{"compound": "amorphous SiO2 with 4.1 OH/nm²", "system": "H2 adsorbed on a full inhibitor layer of 1,2,4-triazole (bound by triazole + OH* → C2H2N3* + H2O; 3.4 per nm²), 1.45 nm² cell", "method": "HSE06-D3(BJ)//r2SCAN+rVV10", "remark": "r2SCAN+rVV10 missed its lab check on layers' densities and losses; one patch of a glass that a learned potential made; the slab has a lower form", "energy change on adsorption of the intact molecule (negative if bound) [eV]": -0.14}